DFT results

Re (P63/mmc), Rh on Re's site
functional: r2SCAN meta-GGA
QTAIM atomic charge q(Rh): -0.49 e
μ(Rh): 0 Bohr magnetons
relaxation volume: -1.4 Å³
minimum Rh-Re distance: 2.72 Å

Mo2C (Pbcn), Rh migration by the vacancy mechanism, on Mo's site, paired with a vacancy of Mo, axes a < c < b
functional: r2SCAN meta-GGA
q_Bader(Rh) at the transition state: -0.18 e
local magnetic moment on Rh in the transition state: 0 Bohr magnetons
relaxation volume at the saddle point: -3.2 Å³
closest Rh-C contact in the saddle-point configuration: 2.09 Å
closest Rh-Mo contact in the saddle-point configuration: 2.69 Å

an extra Rh atom in amorphous GeS2, charge +3, mean over cells' lowest sites
functional: r2SCAN meta-GGA
remark: a learned potential made the glass; the guest binds to a flaw of the glass in some cells; charge or spin leaves the guest in some cells; an electronic state is unsure
Bader effective charge of Rh, positive for electron loss: 0.42 e
total spin moment M_tot: 0.0 Bohr magnetons

pristine rhodium (111) substrate, surface Rh atom (bonded to H and 9 Rh, and to N of the adsorbate; 0.1 Å above the adsorbate-free surface's top heavy atom) beside the adsorbed product of the step NH2* → NH* + H* (earlier: NH2 is adsorbed alone), adsorbed at a surface density of 1.01 × 10¹⁴ per cm²
functional: r2SCAN on r2SCAN+rVV10 geometries
remark: the product may have lower forms
ground-state q_Bader(Rh): 0.19 e
final-state partial charge on Rh from Bader analysis, including the charge of the core hole: 0.05 e